Crystal	System	Method	Remark	Result
Si(001)-2×1 with adsorbed H on all spectator sites	band of the B-Cl stretch of Cl bonded to B (mixed with the Si-B stretch of B bonded to two Cl and Si; one mode per cell) at the reacting site after the step BCl3(g) → BCl2* + Cl* (at the two atoms of one dimer (bare Si and bare Si)), slab model with a cell area of 2.4 nm²	PBEsol	not checked against measurements; the product may have lower forms; rough, from few k-points	infrared intensity per cell, sum of the two in-plane polarizations 190 km/mol
α-cristobalite SiO₂(101) surface with 4.9 single silanol groups per nm²	band of the Si-O stretch of OH bonded to Si (mixed with the bend of OH bonded to Si; motion of the slab's own bonds; 4 modes per cell) at the reacting site before the step O-H* + HfCp(NMe2)3 → O-Hf(C5H5)(NMe2)2* + HNMe2, slab model with a cell area of 1.6 nm²	rev-vdW-DF2	not checked against measurements	IR intensity per cell with the field normal to the surface 400 km/mol